Computed values

clean Si-Co-Si trilayer-terminated CoSi2(111), surface Si atom (bonded to 4 Co and 2 Si, and to C of the adsorbate; 1.0 Å below the adsorbate-free surface's top heavy atom) beside reacted CF (split into C (on Si) and F (on Si)), surface coverage 0.91 nm⁻² by r²SCAN+rVV10 (remark: other products may be lower) -> minimum Si–Co bond length 2.28 Å, largest bonded Si–Co distance 2.54 Å, length of the shortest silicon–silicon bond 2.52 Å, longest Si-Si bond distance 2.58 Å, surface–adsorbate Si–C bond length 1.90 Å